Simulation summary

PtAlO₄ (I4₁md); r2SCAN+D3(BJ); electronic DOS in a window of about ±0.4 eV centered on the Fermi energy 0.440 states/eV per atom
Sc4CP2 (Pbam), (010) surface, 5.2 Å film; vdW-DF3-opt2; computed electronic band gap 0.00 eV
Pd₂Se₃ (R3̄c), (0001)-oriented surface, d_slab = 8.2 Å; GGA-PBEsol; surface formation energy 0.36 J/m²
Ru2Co2CuAl5 (P4/mmm), (110) surface, 8.4 Å film; r²SCAN; work function φ 4.85 eV
Pd2Te2SeS (P21); rVV10 (remark: doubtful: it relaxed to a cell whose proportions differ from the given one's by over 8%); electronic DOS in a window of about ±0.4 eV centered on the Fermi energy 0.323 states/eV per atom
MgBeZnTe3 (P3m1), (11-20) surface, 6.4 Å film; HISS+SOC; electron affinity 3.47 eV
MnNi₃ (P6₃/mmc); HSE03 (remark: doubtful: the cells may be in different spin or electronic states, so their differences needn't come from the stated change); electronic DOS in a window of about ±0.4 eV centered on the Fermi energy 0.412 states/eV per atom; spin polarisation in the vicinity of the Fermi level -52.05 %; maximum local spin moment 4.021 μ_B [lab value: MnNi3 (Cu3Au type, ordered, Pm-3m): ordered moment = 3.18 μB (for Mn, 298 K, neutron diffraction)]
Ba₂BiNbO₆ (C2/c), Zr_{Bi}, on 1 of 4 sublattice sites; AM05 (remark: doubtful: it includes the strain energy of another functional's geometry); energy of substitution -5.23 eV
BaW₄O₁₂ (Im3̄m), P_{O}, on 1 of 24 sublattice sites; r2SCAN+D3(BJ); energy of substitution 6.63 eV
HfZr₃N₄ (P4/mmm), O_{N} (next to 6 Zr), on 1 of 16 sublattice sites; SevenNet-0 (machine-learned potential); energy of substitution -1.21 eV
K2PtI6 (P4/mnc), Te substituting for I (5-fold site), 1 in 24; GGA-PBEsol; net spin magnetization integrated over the cell 1 μ_B; maximum local spin moment 0.304 μ_B
CsK₃Au₂Sb₂ (Pm), neutral V_{K} (site 2 of 3), 32 atoms per supercell, pure elements as reference; HSE (remark: doubtful: it includes the strain energy of another functional's geometry); formation energy E_f 1.37 eV